With PET-OMat-S (machine-learned potential), we obtain for RhTeS$_2$ [C2/m] (under biaxial strain of +2.4% in the (001) plane) a lowest optical phonon at the zone centre (negative if imaginary) of 58.19 cm⁻¹.